Calculated properties

We ran r2SCAN+rVV10 on SbO5As [P21/c] and found that its net magnetic moment μ is 0.0 μB per atom.

When Ni9La15O32 [P1] is calculated with r2SCAN+U, the net magnetic moment μ is 0.1 μB per atom.